DFT results

We ran r2SCAN+rVV10 on Tl3Ac2ScSe6 in C2/m and found that its volume per atom is 31.0 Å³/atom.
When Zr2PdN in Cmcm is calculated with r²SCAN, the Zr 4d PDOS per atom integrated over occupied states is 2.7, the occupied Zr 4d band center relative to the Fermi level is -2.72 eV, the Pd 4d PDOS per atom integrated over occupied states is 9.2, the occupied Pd 4d band center relative to the Fermi level is -3.32 eV, the N 2p PDOS per atom integrated over occupied states is 4.1 and the occupied N 2p band center relative to the Fermi level is -5.04 eV.
When CaBiPuO6 in P-31c is calculated with r2SCAN+U, the average Bader volume of Ca is 12.9 Å3, the average Bader volume of Bi is 18.4 Å3, the average Bader volume of Pu is 13.1 Å3 and the average Bader volume of O is 15.4 Å3.
We ran r²SCAN on TiTaMo2 in Fm-3m and found that its 450 nm reflectance is 51 %, its 550 nm reflectance is 50 %, its 633 nm reflectance is 52 % and its 650 nm reflectance is 53 %.
When MoRuB in Pnma is calculated with r²SCAN, the real permittivity ε′ at 633 nm is 14 and the imaginary part of the dielectric constant at a wavelength of 633 nm is 34.
We ran r²SCAN on Ni2B in Fddd and found that its σ_abs/V for a small spherical nanoparticle in water at λ = 400–700 nm is 18 μm²/μm³ and its σ_abs/V for a small spherical nanoparticle in water at λ = 700–1350 nm is 4.8 μm²/μm³.
When La2AgIn in P4/mmm is calculated with r²SCAN, the elastic stiffness constant C11 is 63.4 GPa, the elastic stiffness constant C12 is 41.3 GPa, the elastic stiffness constant C13 is 47.5 GPa, the elastic stiffness constant C33 is 67.9 GPa, the elastic stiffness constant C44 is 26.7 GPa and the elastic stiffness constant C66 is 30.1 GPa.
We ran r²SCAN on Y2ScAlN in P4/mmm and found that its Y-4d N(EF) per eV per Y atom is 0.67, its Sc-3d N(EF) per eV per Sc atom is 0.90, its Al-3p N(EF) per eV per Al atom is 0.028 and its N-2p N(EF) per eV per N atom is 0.035.
We ran r²SCAN on Ti4AlC2Bi in P-6m2 and found that its Ti–C nearest-neighbor distance is 2.13 Å, its Ti–Al nearest-neighbor distance is 2.90 Å and its Ti–Bi nearest-neighbor distance is 3.00 Å.
When Cs3AcBi2O6 in P-3m1 is calculated with r2SCAN+rVV10, the E_hull is 0.0 meV atom⁻¹, the cohesion energy is 4.37 eV atom⁻¹, the mass per unit volume is 6.52 g/cm^3 and the formation energy E_f calculated with spin–orbit coupling (SOC) is -1.954 eV atom⁻¹.
When LaAg6Ga2 in P4/mmm is calculated with r²SCAN, the unscreened Drude plasma energy is 4.87 eV, the minimum unscreened plasma energy over polarizations is 4.79 eV, the lowest volume plasmon energy Ep is 8.90 eV, the Q_LSP (−ε′/ε″) at 633 nm is 0.82, the total solar absorptance of an opaque surface is 30 % and the daylight transmittance of a 10 nm film is 30 %.
We ran r2SCAN+U on CaIn2CrF6 in Pmmn and found that its largest on-site spin moment (sphere-integrated) is 3.06 μ_B.
When RbK2AsBr6 in R3 is calculated with r2SCAN+rVV10, the me* in the ab plane is 1.9 mₑ and the effective mass of electrons along the crystallographic c axis is 1.3 mₑ.
We ran r²SCAN on Mn2C in Pnnm and found that its interband part of Im ε(ω) at a photon energy of 3 eV is 14 and its interband part of Im ε(ω) at a photon energy of 5 eV is 7.3.
We ran r2SCAN shifted to the HSE06 gap on AlTaO4 in I41md and found that its n⊥c (λ = 589 nm) is 2.05 and its refractive index along the c axis at 589 nm is 2.14.
When Fr2NaTbI6 in Fm-3m is calculated with HSE (remark: 4f levels left out), the calculated E_gap is 4.19 eV.
We ran r2SCAN+U on CsFeBP3O11 in Pnma and found that its spacing between the uppermost valence band and the next one of like spin is 0.00 eV.
When Hf4Zr in R-3m is calculated with r²SCAN, the bulk modulus K is 101 GPa.
We ran r2SCAN+rVV10 on Sn2Te2Se in R-3m and found that its occupied Te 5p band center relative to the Fermi level is -2.68 eV, its Se 4p PDOS per atom integrated over occupied states is 4.4 and its occupied Se 4p band center relative to the Fermi level is -3.48 eV.
When Pt2Mo-type VNi2 is calculated with r²SCAN, the position of the reflectivity dip is 660 nm and the reflectivity at the bottom of the spectral dip is 59 %.
When Na2CuHgF8 in P-1 is calculated with HSE, the largest magnitude of the magnetisation integrated over one Hg-centred atomic sphere is 0.35 μ_B and the largest magnitude of the magnetisation integrated over one F-centred atomic sphere is 0.17 μ_B.
When CeCoO3 in Cmcm is calculated with HSE, the calculated smallest direct band-gap energy Eg,dir is 2.19 eV.
When K2TlNpF8 in I-4m2 is calculated with r²SCAN, the Np local moment is 1.83 μ_B.
We ran r²SCAN on Ta3Fe8Ga in P3m1 and found that its Ga local moment is -0.06 μ_B.
We ran r²SCAN on ScZrFeNi in F-43m and found that its σ_abs/V for a small spherical nanoparticle in water at λ = 400–700 nm is 15 μm²/μm³ and its σ_abs/V for a small spherical nanoparticle in water at λ = 700–1350 nm is 6.2 μm²/μm³.
When Mg3Zn6Ga5 in Pmmn is calculated with r²SCAN, the average Mg Bader charge is 1.57 e, the average Zn Bader charge is -0.28 e and the average Ga Bader charge is -0.61 e.
We ran r²SCAN on Co6Ga5Ge in Cmmm and found that its formation enthalpy is -0.15 eV atom⁻¹.
We ran r²SCAN on NiPdAu in P4/nmm and found that its Ni-3d N(EF) per eV per Ni atom is 0.73, its Pd-4d N(EF) per eV per Pd atom is 0.38 and its Au-5d N(EF) per eV per Au atom is 0.10.
When YbMn4Al8 in I4/mmm is calculated with r²SCAN, the average Yb Bader charge is 1.33 e, the average Mn Bader charge is -1.14 e and the average Al Bader charge is 0.41 e.
We ran r²SCAN on half-Heusler HfRhSb and found that its K/G is 2.19, its longitudinal sound velocity vL is 4.79 km s⁻¹, its shear sound velocity is 2.55 km s⁻¹, its average acoustic velocity is 2.85 km s⁻¹, its Debye temp. is 310 K and its κ_min is 0.73 W/(m·K).
We ran r2SCAN+SOC on Rb2MnTeO6 in P-31c and found that its anisotropy constant K is 0.012 MJ/m³ and its magnetocrystalline anisotropy energy is 0.012 meV per magnetic atom.
When Sc3Al in P63/mmc is calculated with r²SCAN, the total magnetic moment per atom is 0.39 Bohr magnetons per atom.